Calculated properties

At the HSE12s level, AuZn (P-6m2) (on the lattice of AuAl) (remark: doubtful) shows a mean Fermi velocity of 11.38 10⁵ m/s.
According to DFT (PBEsol), CuAu-type MgIn (remark: doubtful) has a mean Fermi velocity of 12.74 10⁵ m/s.
At the LAK level, LiIr2Zr (P4/mmm, #123) (in the unit cell of ZrIr2Zn) (remark: doubtful) shows a mean Fermi velocity of 4.332 10⁵ m/s.
According to DFT-LDA, α-IrV (ε_[100] = -1.5%, uniaxial) has a mean Fermi velocity of 2.843 10⁵ m/s, an energy relative to the unstrained cell of 2.878 meV/atom and a uniaxial stress, positive in tension of -4.890 GPa.